DFT results

[r²SCAN] Pt6SbZn in Fm-3m, no. 225, V_Pt⁰ defect, 32-atom cell: density of states within about 0.4 eV of the Fermi level = 0.508 states/eV per atom
[rVV10] Nb2PdS6 in C2/m, no. 12, Mo_Nb defect, 1 in 6: density of states within about 0.4 eV of the Fermi level = 0.217 states/eV per atom
[r²SCAN+rVV10] Fe3Co4NiB4 in Cmm2, neutral Ni-on-Co antisite (next to 4 B, 3 Co, 5 Fe and 3 Ni), 36-atom cell: density of states within about 0.4 eV of the Fermi level = 0.547 states/eV per atom, spin polarisation near the Fermi level = -53.22 %, net spin moment of the cell = 37.2 μB, largest spin moment on one atom = 2.577 μB
[r²SCAN+SOC] Al3Ge2NiY3 in P31m, no. 157, Si_Ge defect, 1 in 6: density of states within about 0.4 eV of the Fermi level = 0.426 states/eV per atom